Computed values

1. yttrium cobalt silicide (YCo2Si2) (I4/mmm), (100)-oriented surface, 5.7 Å film: r2SCAN average nearest-neighbor distance ⟨dNN⟩ 2.363 Å, distance between the top and bottom atomic planes of the slab 3.977 Å, shortest interatomic distance 2.180 Å
2. rubidium mercury bromide (RbHgBr3) (C2/m), (001)-oriented surface, 20.4 Å film: HSE06 average nearest-neighbor distance ⟨dNN⟩ 2.788 Å, distance between the top and bottom atomic planes of the slab 18.26 Å, shortest interatomic distance 2.551 Å
3. (10-10)-oriented layered MoLiO2 surface (R-3m), 4.0 Å film: r2SCAN average nearest-neighbor distance ⟨dNN⟩ 1.918 Å, distance between the top and bottom atomic planes of the slab 3.777 Å, shortest interatomic distance 1.823 Å
4. barium platinum aluminum phosphide (Ba2Pt6AlP) (R-3m), (11-20)-oriented surface, 6.5 Å film: r2SCAN average nearest-neighbor distance ⟨dNN⟩ 2.550 Å, distance between the top and bottom atomic planes of the slab 5.676 Å, shortest interatomic distance 2.319 Å
5. Ca3Pt2In3 intermetallic (P-62m), (10-10)-oriented surface, 12.7 Å film: r2SCAN average nearest-neighbor distance ⟨dNN⟩ 2.813 Å, distance between the top and bottom atomic planes of the slab 11.60 Å, shortest interatomic distance 2.693 Å
6. TlFeSe2 (C2/m), (100) surface, 10.3 Å film: PBEsol (remark: not the ground state; doubtful) average nearest-neighbor distance ⟨dNN⟩ 2.422 Å, distance between the top and bottom atomic planes of the slab 8.912 Å, shortest interatomic distance 2.225 Å
7. (110)-oriented orthorhombic palladium monogermanide surface, 4.5 Å film: r2SCAN average nearest-neighbor distance ⟨dNN⟩ 2.443 Å, distance between the top and bottom atomic planes of the slab 3.701 Å, shortest interatomic distance 2.399 Å
8. CsFeGaF6 (P312), (11-20) surface, 5.4 Å film: HSE06 average nearest-neighbor distance ⟨dNN⟩ 1.950 Å, distance between the top and bottom atomic planes of the slab 4.707 Å, shortest interatomic distance 1.774 Å
9. Y2ScGe2 (P4/mbm), (100) surface, 7.3 Å film: r2SCAN average nearest-neighbor distance ⟨dNN⟩ 2.754 Å, distance between the top and bottom atomic planes of the slab 6.056 Å, shortest interatomic distance 2.567 Å
10. CrIr2Rh intermetallic (Ama2), (100)-oriented surface, 8.5 Å film: r2SCAN average nearest-neighbor distance ⟨dNN⟩ 2.621 Å, distance between the top and bottom atomic planes of the slab 6.470 Å, shortest interatomic distance 2.594 Å
11. Rh2NiAl intermetallic (Fm-3m), (110)-oriented surface, 8.3 Å film: r2SCAN average nearest-neighbor distance ⟨dNN⟩ 2.520 Å, distance between the top and bottom atomic planes of the slab 6.299 Å, shortest interatomic distance 2.485 Å
12. Mg2Ru2Sn intermetallic (P4/mbm), (100)-oriented surface, 9.9 Å film: r2SCAN average nearest-neighbor distance ⟨dNN⟩ 2.566 Å, distance between the top and bottom atomic planes of the slab 8.464 Å, shortest interatomic distance 2.334 Å
13. CaPdZnGa intermetallic (R3m), (11-20)-oriented surface, 8.7 Å film: r2SCAN average nearest-neighbor distance ⟨dNN⟩ 2.622 Å, distance between the top and bottom atomic planes of the slab 6.615 Å, shortest interatomic distance 2.468 Å
14. mercury platinum chloride (HgPtCl6) (C2/m), 2D slab, 2 layers: HSE06+D3 average nearest-neighbor distance ⟨dNN⟩ 2.349 Å, vertical distance between the top and bottom atoms 8.633 Å, average interlayer distance d 5.379 Å
15. BaSr3Cu2 intermetallic (C2/m), (110)-oriented surface, 8.3 Å film: r2SCAN average nearest-neighbor distance ⟨dNN⟩ 2.852 Å, distance between the top and bottom atomic planes of the slab 7.365 Å, shortest interatomic distance 2.347 Å
16. (100)-oriented ditantalum silicide surface (I4/mcm), 9.2 Å film: r2SCAN average nearest-neighbor distance ⟨dNN⟩ 2.589 Å, distance between the top and bottom atomic planes of the slab 7.523 Å, shortest interatomic distance 2.522 Å